Calculations on CuCd2GaTe4 in Pmn21 with HSE06 yield a theoretical bandgap energy of 1.34 eV.

Calculations on La2PdPtGe2N2 in P-4m2 with TM yield a theoretical bandgap energy of 0.00 eV.

With HSE03, we obtain for CmSe2 in Fm-3m a theoretical bandgap energy of 0.00 eV.

With HSE06, we obtain for Cu2CdSiSe4 in I-42m a theoretical bandgap energy of 1.53 eV.